Computed values

Task: estimate the PBE+D3(BJ) result for a S_N center in cubic Ge3N4 (I-43d) (1 out of 16) (remark: doubtful: it includes the strain energy of another functional's geometry).
Answer: ΔE_sub 2.50 eV

Task: estimate the GGA-PBEsol result for a Ti_Sc center (site 3 of 3) in tetragonal ordered Sc3In0.5Al0.5C (P4/mmm) (1 out of 18).
Answer: ΔE_sub 0.18 eV

Task: estimate the PET-MAD-S 1.6 (machine-learned potential) result for a P_Te center (site 3 of 4) in trigonal GeSb4Te7 (1 out of 21) (remark: doubtful: it includes the strain energy of another functional's geometry).
Answer: ΔE_sub 0.95 eV

Task: estimate the DFT-LDA result for Mn substituting for Nb in ZrNbC2 (R-3m) (1 in 7) (remark: doubtful: it includes the strain energy of another functional's geometry).
Answer: ΔE_sub 2.96 eV